Crystal  Symmetry  System  Functional  Result
gallium vanadate  Cmcm, #63  -  r2SCAN+U+rVV10  volume per atom 11.3 Å³/atom
intermetallic La4Rh3  I-43d, #220  (110) face  r2SCAN+rVV10  surface energy γ 1.08 J/m²